Computed values

We ran DFT (PBE) on the PbFCl-type yttrium oxide chloride (100) surface (film 7.8 angstroms in thickness) and found that its ionization potential is 6.19 eV.
When the cubic Mg2ZnPd (110) surface (Fm-3m) (film 9.1 angstroms in thickness) is calculated with DFT (PBE), the vacuum work function is 3.84 eV.